GaAlSe<sub>3</sub> (space group No. 161)
functional: PET-OMAD-S (machine-learned potential)
bulk modulus B: 76 GPa

Ta<sub>2</sub>MoWO<sub>11</sub> (space group No. 160)
functional: DFT-LDA
remark: doubtful: it includes the strain energy of another functional's geometry
E<sub>form</sub>: -2.70 eV atom⁻¹

Cd<sub>3</sub>F<sub>2</sub>Br<sub>4</sub> (space group No. 139)
functional: DFT-LDA
electron effective mass: 0.24 m_e

InGaSe2 (space group R3m), sheet, 2 layers
functional: r²SCAN+rVV10
remark: doubtful
conduction band minimum below the vacuum level: 4.23 eV